First-principles data

gas-phase ligand-exchange reaction TaF$_5$ + In(CH$_3$)$_3$ → Ta(CH$_3$)F$_4$ + In(CH$_3$)$_2$F / ωB97X-D3(BJ) / singlet TS entropy with respect to the isolated reactants (step 2 of 2, 298 K, 1 bar): -197.6 J/(mol K) / ΔZPVE (TS minus isolated reactants, singlet PES, step 2 of 2): 7.3 kJ mol⁻¹
gas-phase ligand-exchange reaction B(CH$_3$)$_3$ + SiCl(CH$_3$)$_3$ → BCl(CH$_3$)$_2$ + Si(CH$_3$)$_4$ / ωB97X-D3(BJ) / entropy of activation at 298 K with respect to the free reactants (singlet channel, 1 bar standard state): -193.8 J/(mol K) / zero-point vibrational energy contribution to the enthalpy of activation from separated reactants along the singlet path: 8.6 kJ mol⁻¹
isolated slab with 6 metal-atom layers built from bulk ferroelectric Pca21 Hf$_{0.5}$Zr$_{0.5}$O$_2$ in the (101) orientation, polarization along the c axis, alternating Hf/Zr layers, per 37 Å² surface cell: 3 adsorbed H$_2$O per side, 1 H⁺ moved from the positive to the negative side / PBEsol on r2SCAN+rVV10 geometries (remark: not checked against measurements; the bare film is only metastable) / H$_2$O adsorption energy per cell relative to the bare film (negative = favorable): -9.060 eV
surface decomposition of CH$_3$N(CH$_3$)CH$_2$CH$_2$NCH$_3$* to CH$_3$N(CH$_3$)CH$_2$CH$_2$NCH$_2$* + H* on the Al termination of Ni$_2$Al$_3$(10$\bar{1}$1) / r2SCAN+rVV10//rev-vdW-DF2 (remark: the same calculation in rev-vdW-DF2 missed its lab check; the barrier may be too low, as DFT didn't follow the whole path) / activation barrier relative to the adsorbed reactant: 1.16 eV
4H-SiC(000$\bar{1}$) with a monolayer of H (one on each outermost C atom), etch step (*Si)3CH + NF2(g) → (*Si)3C• + NHF2(g) (NF2• taking H), computational cell spanning 0.98 nm² in the surface plane / HSE06-D3(BJ)//r2SCAN+rVV10 (remark: on the hexagonally stacked one of this polytype's two terraces) / theoretical electronic gap of the starting thin slab model, counting surface states: 3.52 eV / energy of the highest occupied state of the initial slab, referenced to vacuum: -4.48 eV / lowest unoccupied orbital energy of the initial slab on the absolute vacuum scale: -0.96 eV / theoretical E$_g$ of the thin slab at the TS, surface states included: 1.20 eV / theoretical gap between the highest occupied and lowest unoccupied levels of the thin slab, surface states included, after the step and loss of any gaseous product: 1.83 eV / E$_{HOMO}$ of the reacted slab (E$_{vac}$ = 0, any gas product removed): -4.55 eV
reaction Ti(N(CH3)2)2Cl2* → Ti(N(CH3)2)2Cl* + Cl* on Al-terminated Al3Ti(110) precovered with 8.6 C per nm², 1.4 nm² of surface per periodic cell / harmonic transition-state theory on r2SCAN+rVV10//rev-vdW-DF2 (remark: the same calculation in rev-vdW-DF2 missed its lab check on clean surfaces' barriers; the layer has a lower arrangement that the search missed; the barrier may be too high, as the path starts above the reactants' lowest state; the surface itself rearranges; counts from the reactant's rearranged layer; may include a further rebuilding of the surface; the barrier may be too low, as DFT didn't follow the whole path) / log10 of the reactive sticking coefficient at 300 °C, neglecting site blocking by the layer: 0.0
A-type La$_2$O$_3$, cobalt substituting for lanthanum (Co$_{\mathrm{La}}$), charge 0, spin 2, about Cs symmetry, nucleus: O with 1 Co at 1.95 Å and 3 La at 2.48 to 2.53 Å, 1.95 Å from the atom with the most spin / HSE / p-projected spin magnetization within the atom's PAW sphere: 0.119 electrons
AlI3 adsorbed on Al/Rh-terminated RhAl(110) precovered with 5.9 Cl per nm², 1.01 nm² cell / rev-vdW-DF2 (remark: this method missed its lab check on clean surfaces; an adsorbate has partly split; a ligand has nearly left the adsorbed molecule; an adsorbed state may be short-lived; it may split as it lands) / ΔE$_{ads}$ relative to the clean surface (positive = weaker adsorption): 1.05 eV
gas-phase ligand-exchange reaction HfH$_2$(CH$_3$O)$_2$ + SiH$_4$ → HfH$_3$(CH$_3$O) + SiH$_3$OCH$_3$ / ωB97X-D3(BJ) / Hf–H internuclear separation for the new bond in the first-listed product: 1.87 Å / Mayer bond order (MBO) of the newly formed Hf–H bond in the first product: 0.96 / Hirshfeld partial charge on the Hf atom of the first product: 0.73 e / distance between the newly bonded Si and O atoms in the second product: 1.65 Å / Mayer bond order (MBO) of the newly formed Si–O bond in the second product: 1.13 / Hirshfeld charge of the silicon atom in the second product: 0.38 e
p(2×1)-O/Mo(110) (0.5 ML, threefold hollow), O atom (in ClMoO2; bonded to Mo, and to 2 Mo of the surface) of the adsorbed product of the step MoO2Cl2 → MoO2Cl* + Cl*, θ = 0.89 nm⁻² / RPBE ΔSCF on r2SCAN+rVV10 geometries (remark: its lab check passed, but had no case like this; the product may have lower forms) / binding energy of the O 1s photoemission line (zero at the Fermi level, calibrated using one measured line): 530.48 eV
bare (111)-oriented iridium surface, N atom (in C2H6N; bonded to 2 C, and to Ir of the surface) of the adsorbed product of the step Ti(NMe2)3* → Ti(NMe2)2* + NMe2* (earlier: Ti(NMe2)4 dissociates at its bond to NMe2), θ = 0.98 nm⁻² / RPBE ΔSCF on r2SCAN+rVV10 geometries (remark: its lab check passed, but had no case like this; the product may have lower forms) / binding energy of the N 1s photoemission line (zero at the Fermi level, calibrated using one measured line): 397.44 eV
polar orthorhombic (Pca21) HfO$_2$ with N on 3.12% of the anion sites and H on 3.12% of the anion sites, zero stress, Hf$_{32}$O$_{60}$N$_2$H$_2$ supercell, single domain, axis 1 ∥ long axis, axis 3 ∥ P (fluorite reference) / r²SCAN (remark: not checked against measurements) / stress-form piezoelectric constant (e33): -0.97 C m⁻² / stress-form piezoelectric constant (e31): -1.66 C m⁻² / stress-form piezoelectric constant (e32): -1.35 C m⁻² / stress-form piezoelectric constant (e15): -0.29 C m⁻² / stress-form piezoelectric constant (e24): 0.55 C m⁻²
AlN (P6$_3$mc), brittle cleavage along a (10$\bar{1}$0) sheet of Te solutes occupying N lattice sites, wurtzite phase, Te areal density 1.62 nm⁻², i.e. 1 per 4 in-plane primitive cells, no net charge, cleavage between atomic layers separated by 1.79 Å, mixed Al/N termination on each side / PBEsol on rescaled r2SCAN geometries (remark: not checked against measurements) / change in the work of rigid separation from the pure host value, per tellurium atom: -4.68 eV / ideal cleavage strength (rigid separation, estimated at the opening where the r2SCAN stress peaks): 35.8 GPa / relative change in peak traction compared with the pure crystal, estimated at the r2SCAN peak opening: -15.1 %
ZnInGaO$_4$ (R3m), sodium substituting for gallium (Na$_{\mathrm{Ga}}$), ordered approximant, net defect charge -2 e, 1×10²⁶ defects/m³, e-ph scattering omitted / HSE06 (partly with r2SCAN force constants) + T-matrix and Boltzmann transport (remark: the same calculation in r2SCAN missed its lab check on dopants that give free carriers; the defect's scattering is probably a little low; the real, disordered material conducts heat much less well) / mean phonon scattering rate at 1.5 THz due solely to defect-induced IFC changes: 2.0 ns⁻¹
Bi solute at the Σ13 (431)/[$\bar{1}$11] symmetrical tilt grain boundary of fcc Cu, one impurity atom per 0.98 nm² / RPBE (remark: only its sign in r2SCAN was checked against measurements) / ΔW$_{sep}$ per solute atom (Rice-Wang), solute at the most stable site of either fracture surface, negative for embrittlement: -1.37 eV
silicon vacancy on the silicon-terminated (021) face of C49-type TiSi$_2$, lowest-energy surface reconstruction found within the (1×1) cell / GGA-PBEsol (remark: the same calculation in r2SCAN missed its lab check on pure metals' adatoms; its lowest form is 2 × Si vacancy plus Si adatom; may depend on the cell's size; uses lower magnetic states in which it wasn't relaxed) / E$_{m∥}$, migration barrier in the [100] direction: 0.39 eV / E$_f$ + E$_m$, diffusion ∥ [100], stoichiometric, 300 °C: 0.57 eV / migration energy barrier E$_m$ along [100] with respect to the path's lowest metastable configuration: 0.25 eV
hydroxylated anatase TiO$_2$(001) at a terminal OH coverage of 4.7 nm⁻², surface Ti atom (bonded to 5 O and H; 1.7 Å below the adsorbate-free surface's top heavy atom) beside intact adsorbed SiH2Cl2, θ = 0.78 nm⁻² / r2SCAN+rVV10 (remark: the real surface's full reconstruction is left out; partly dissociated, with a bond stretched by over 18%) / shortest Ti–O bond: 1.86 Å / longest Ti–O bond length: 1.99 Å / Ti-H bond distance: 2.11 Å
hydroxylated wurtzite ZnO(10-10), with 3.0 terminal OH, 3.0 bridging OH and 3.0 H2O per nm², reaction O-H* + SiH3(NiPr2) → O-SiH3* + HNiPr2 (first ligand exchange), 1.34 nm² cell / rev-vdW-DF2//r2SCAN+rVV10 (remark: r2SCAN+rVV10 missed its lab check on barriers; a higher saddle may lie on the way; a lower path may exist; the path ends above the lowest product, and the step's own rise may be far lower; the saddle covers only a later part of the step; the saddle may be that of another motion) / overall energy barrier including desorption (largest rise from any state to a later one): 0.77 eV
(110) face of Si with one Si–H bond per top-layer atom, ordered monolayer of the alkene C12H7F17 (Si-H* + R-CH=CH2 → Si-CH2CH2R*, R = 1H,1H,2H,2H-perfluorodecyl), 3.19 × 10¹⁴ molecules/cm², 2 per cell / r2SCAN+rVV10 on rev-vdW-DF2 geometries (remark: not checked against measurements) / grafting energy per molecule from the vapour onto the ungrafted surface (favourable when negative): -2.28 eV
alpha-SnO (P4/nmm), vacancy of Sn next to interstitial H, charge -1, C1 but nearly Cs symmetry, atom: the defect's H, with 1 O as neighbours / r²SCAN / largest eigenvalue of the on-site force-constant matrix (all other atoms held fixed): 46.5 eV/Å² / intermediate principal value of the onsite force-constant tensor Φ$_{ii}$ (all other atoms clamped): 2.01 eV/Å² / on-site force constant along the softest direction (all other atoms fixed): 1.80 eV/Å² / harmonic zero-point energy difference (H minus D): 87 meV
α-cristobalite SiO2(101) with 4.9 single silanols per nm², band of the O-H stretch of OH bonded to Hf and Si (one mode per cell) at the reacting site after the step O-Hf(OMe)3* → O-HfH(OMe)2* + H2C=O (earlier: Hf(OMe)4 monomer binds at O-H and loses OMe as MeOH), 1.6 nm² cell / rev-vdW-DF2 (remark: the product may have lower forms) / mean internuclear distance r of the bonds taking part in the stretch: 0.980 Å
the aqueous cleavage of the Si-N bond of Si(NH2)2(OH)-NHSiH3 (a cluster model of silicon nitride) by water, no further explicit waters, etchant at 1 mol/L, associative path / DLPNO-CCSD(T)/CBS//B3LYP-D4 plus ωB97M-V/SMD solvation (remark: this method missed its lab check; probably overstates the barrier, as another protonated group would leave first; ωB97M-V's Si-N barriers are far below those from measured etch rates) / activation free energy at 25 °C (largest rise from the reactants or any earlier minimum): 104.5 kJ mol⁻¹ / log10 k (Eyring, per bond, k in s⁻¹, 25 °C, pure water): -5.5
interstitial O atom in the vicinity of the a-HfO$_2$/a-Al$_2$O$_3$ interface, z = 1.5 Å into a-Al$_2$O$_3$ (z = 0 at interface 1), nearest bonded atoms 2 O at q = +2, 2 Al and 1 Hf at q = -2 / TASK (remark: one site in one model; shallow levels aren't counted) / stable charge state at the VBM of amorphous HfO$_2$: 0.00 e / charge state of lowest formation energy at the conduction band minimum of amorphous HfO$_2$: -2 e
monoclinic HfO$_2$ (P2$_1$/c), lutetium–scandium defect pair (Lu$_{\mathrm{Hf}}$–Sc$_{\mathrm{Hf}}$), charge -1, spin 1/2, about C1 symmetry, nucleus: O with 1 Sc at 2.10 Å, 1 Hf at 2.20 Å and 1 Lu at 2.24 Å, with the most spin / HSE (remark: this charge is never the stable one) / p-projected spin magnetization within the atom's PAW sphere: 0.668 electrons
TaC (Fm$\bar{3}$m), He bound to the Ta vacancy, He in 6-fold C coordination / r²SCAN (remark: rough, from a coarse k-mesh) / Ω$_{rel}$: -1.1 Å^3
WC (P-6m2), randomly placed Ti atoms on W sites, 2.9 per 100 lattice sites, or 6% of the W sites, atoms at rest, averaged over directions / PBEsol + Kubo-Greenwood (remark: the extrapolation to zero broadening is over 20% unsure) / electrical resistivity in the T → 0 limit: 32.8 μΩ·cm / ρ$_{res}$/c (c = defect concentration): 11 μΩ cm per % of sites
Cr segregated at the Σ5 (310)[001] symmetric tilt grain boundary in fcc Rh, substituted for Rh where the boundary is most open, one solute atom per 0.91 nm² of grain boundary / r²SCAN (remark: this method missed its lab check) / segregation energy ΔE$_{seg}$ from a bulk Rh substitutional site (negative if bound): 0.11 eV
Zr atom dissolved interstitially in amorphous Ta$_{50}$N$_{32}$O$_{18}$, largest-void insertion with ionic relaxation, mean of the per-site values / r²SCAN (remark: not checked against measurements; a learned potential made the glass; an estimate, as the glass settled further at some sites) / solution energy with bulk zirconium as the reference state: -1.39 eV
β-Si$_3$N$_4$(0001) with NH$_2$ and NH coverages of 6.0 and 6.0 nm⁻², loss peak (mostly the N-H stretch of weakly hydrogen-bonded NH bonded to two Si) in the infrared difference spectrum (after less before, reacting groups only, field normal to the surface, 20 cm-1 line width) of the step N-H* + SiHCl3 → N-SiHCl2* + HCl, cell covering 1.5 square nanometres / r2SCAN+rVV10 (remark: such values missed their lab check in r2SCAN+rVV10; the product may have lower forms) / ω$_{harm}$: 3395 1/cm
amorphous In-Zn-O with In:Zn = 5:1, O atom (bonded to 3 In and 1 Zn; 3.31 Å from the defect) at an O vacancy holding one H (charge -1; as H on metal; the missing O was bonded to 3 In; nearest metals In at 1.7 Å, In at 2.0 Å, In at 2.3 Å, In at 2.9 Å and Zn at 3.4 Å) / r²SCAN (remark: such values missed their lab check; a learned potential made the glass; the structure isn't a minimum in HSE06; it may ionize in a larger cell; metals trap two of the electrons, and in HSE06 such forms are almost never as stable as charge +1) / nuclear quadrupole coupling constant C_Q of ¹⁷O: 1.59 MHz / quadrupolar asymmetry: 0.68
wurtzite BeO (P6$_3$mc), diffusion of the Zn$_{\mathrm{Be}}$-V$_{\mathrm{Be}}$ complex, path: the lowest for long-range travel within one plane, charge -2 / r²SCAN (remark: a rival form or path lies close; not checked against measurements) / diffusion barrier at -1.5% volume change under isotropic (hydrostatic) strain: 1.699 eV / diffusion barrier at +1.5% volume change under isotropic (hydrostatic) strain: 1.705 eV / hopping barrier for (001) biaxial strain of -2%: 1.707 eV / hopping barrier for (001) biaxial strain of +2%: 1.671 eV / diffusion barrier for the most favourable orientation under uniaxial [100] loading, strain -1%: 1.641 eV / diffusion barrier for the most favourable orientation under uniaxial [100] loading, strain +1%: 1.658 eV
amorphous indium tantalum oxide (In:Ta = 5:1 in atomic ratio) with interstitial hydrogen, mean over sites, Fermi level at the conduction band minimum, against ½H$_2$ / HSE (remark: a learned potential made the glass; not checked against measurements; single trapped electrons weren't searched, and may be lower in hybrids) / formation energy at charge +1: -0.62 eV / defect formation energy for q = -1, with only the hydride counted at q = -1: 1.05 eV